Computed values

## tetragonal Sr4Bi2O (space group I4mm, #107)
r2SCAN+rVV10 shifted to the HSE06 gap results
calculated absorption threshold measured from the band-gap energy: 0.18 eV
direct-transition absorption onset at α = 10 × 10⁴ cm⁻¹: 2.08 eV
optical absorption coefficient for vertical transitions at a wavelength of 589 nm: 11 per μm
theoretical maximum power conversion efficiency of a 0.5 μm thick solar cell from direct absorption: 25.9 %